- Ti4N5 (space group I4/m), ion: Ti, by: vacancy, directions: 1: a learned potential (on structures that it relaxed and DFT didn't) migration barrier for Ti by vacancies along the easiest path, by a learned potential 2.49 eV